Calculated properties

Task: estimate the DFT (r2SCAN) result for B2 cobalt aluminide (-0.8% isotropic strain within the (001) plane).
Answer: bulk resistivity × MFP, basal plane 20.61 10⁻¹⁶ Ω m², ρλ figure of merit for c-axis transport 17.52 10⁻¹⁶ Ω m², E(ε) − E(0) 1.773 meV atom⁻¹ and avg. in-plane stress (+ = tension) -3.013 GPa

Task: estimate the DFT-PBE result for zinc silicon nitride (ZnSiN$_{2}$) in No. 160.
Answer: directionally averaged hole effective mass (harmonic mean) 0.606 m₀